Calculated properties

- Cl_O in amorphous In-Ga-Zn-O (In:Ga:Zn = 1:1:2), E_F = E_CBM, chemical potentials from ½Cl2 and ½O2, O site with Zn–O bonds of 1.98 and 2.13 Å and In–O bonds of 2.11 and 2.21 Å before substitution: HSE06 hybrid DFT (remark: a learned potential made the glass; not checked against measurements; one site in one model) formation energy in charge state +1 1.88 eV, formation energy in charge state -1 4.67 eV
- ring-C6 adsorbed on Ru(10-15), ring-C6: a ring of bare carbon atoms: RPBE//rev-vdW-DF2 (remark: the same calculation in rev-vdW-DF2 missed its lab check) formation energy w.r.t. CH4(g) + H2(g) 11.36 eV
- Ni(CH3CH(CH2)NC(CH3)NCH(CH3)CH3)(iPr-amd) adsorbed on Al/Ni-terminated NiAl(110), iPr-amd: N,N'-diisopropylacetamidinate: rev-vdW-DF2 (remark: this method missed its lab check) energy of formation from Ni(s), CH4(g), NH3(g) and H2(g) 12.38 eV
- N occupying the oxygen site in a-InGaZnO4, on O site, pre-defect bond distances to Zn/In/In = 1.96/2.03/2.08 Å, E_C − E_F = 0, w.r.t. ½N2 and ½O2: r2SCAN meta-GGA (remark: a learned potential made the glass; not checked against measurements, and a related check on crystals missed; one site in one model; in a larger cell the conduction band may take its electrons) formation energy in charge state -1 4.43 eV
- SiBrCl2 on Si-terminated TaSi2(10-12): r2SCAN+rVV10//rev-vdW-DF2 (remark: the same calculation in rev-vdW-DF2 missed its lab check; some starts fell apart, so it may be short-lived) E_form using HCl, SiH4, HBr and H2 gases as references -3.40 eV
- Ta(CH3O)3 adsorbed on Al-terminated Al3Ta(110): r2SCAN+rVV10//rev-vdW-DF2 (remark: the same calculation in rev-vdW-DF2 missed its lab check) energy of formation from Ta(s), CH4(g), H2O(g) and H2(g) -0.23 eV
- SiHF* on Ir(111): RPBE//rev-vdW-DF2 (remark: the same calculation in rev-vdW-DF2 missed its lab check) energy of formation from HF(g), SiH4(g) and H2(g) -2.36 eV
- Ni(CH3NC(CH3)NCH2)(Me-amd) adsorbed on Ni-terminated δ-Ni2Si(100) (axes b < a < c), Me-amd: N,N'-dimethylacetamidinate: RPBE//rev-vdW-DF2 (remark: the same calculation in rev-vdW-DF2 missed its lab check) energy of formation from Ni(s), CH4(g), NH3(g) and H2(g) 10.55 eV
- Al(EtCp)(CH3) adsorbed on Al-terminated RuAl(100): r2SCAN+rVV10//rev-vdW-DF2 (remark: the same calculation in rev-vdW-DF2 missed its lab check) formation energy w.r.t. Al(s) + CH4(g) + H2(g) 7.46 eV
- Cl on O's site in amorphous Ga-Zn oxide (Ga:Zn = 5:1), at an O site originally bonded to Ga at 1.83 Å, Ga at 1.84 Å, Ga at 1.92 Å, Fermi level at the conduction band minimum, against ½Cl2 and ½O2: HSE06 hybrid DFT (remark: a learned potential made the glass; not checked against measurements; one site in one model) formation energy in charge state +1 3.85 eV
- CHNH adsorbed on Si-terminated MnP-type RhSi(011) (axes b < a < c): r2SCAN+rVV10//rev-vdW-DF2 (remark: the same calculation in rev-vdW-DF2 missed its lab check) energy of formation from CH4(g), NH3(g) and H2(g) 1.43 eV
- Si vacancy near the interface of pseudomorphic Si0.75Ge0.25 on Si(001), 0.7 Å into the Si from interface 1, at a site bonded to 4 Si, Fermi level at the VBM of Si0.75Ge0.25, against Si: r2SCAN meta-GGA (remark: one site in one model; not checked against measurements) defect formation energy in charge state -2 4.50 eV
- oxygen interstitial (O_i) in amorphous In-Ga oxide with In:Ga = 1:2, at a site where it rests at charge 0 as a peroxide ion, with O bonded to Ga at 2.01 Å, Ga at 2.10 Å, In at 2.45 Å, and O bonded to Ga at 1.94 Å, In at 2.33 Å, Fermi level at the conduction band minimum, against ½O2: HSE06 hybrid DFT (remark: a learned potential made the glass; not checked against measurements, and a related check on crystals missed; one site in one model) formation energy in charge state 0 0.90 eV, formation energy in charge state -2 -1.41 eV
- oxygen interstitial (O_i) in amorphous In-Zn oxide with In:Zn = 1:1, at a site where it rests at charge 0 as a peroxide ion, with O bonded to Zn at 1.97 Å, In at 2.33 Å, In at 2.40 Å, and O bonded to In at 2.17 Å, Zn at 2.35 Å, In at 2.38 Å, Fermi level at the conduction band minimum, against ½O2: HSE06 hybrid DFT (remark: a learned potential made the glass; not checked against measurements, and a related check on crystals missed; a single hole may be bound too weakly; one site in one model) formation energy in charge state -1 0.74 eV
- F_O in amorphous In-Ga-Zn-O (In:Ga:Zn = 1:3:6), average over sites, Fermi energy at the conduction band bottom, with respect to ½F2 and ½O2: HISS (remark: a learned potential made the glass; not checked against measurements) formation energy in charge state +1 -0.16 eV
- interstitial O in amorphous In-Zn oxide (In:Zn = 5:1), at a site where it rests at charge 0 as a peroxide ion, with O bonded to In at 2.31 Å, In at 2.36 Å, In at 2.42 Å, and O bonded to Zn at 2.06 Å, In at 2.20 Å, In at 2.39 Å, Fermi level at the conduction band minimum, against ½O2: HSE06 hybrid DFT (remark: a learned potential made the glass; not checked against measurements, and a related check on crystals missed; a single hole may be bound too weakly; one site in one model; a lower form of another sort isn't counted) formation energy in charge state -1 0.79 eV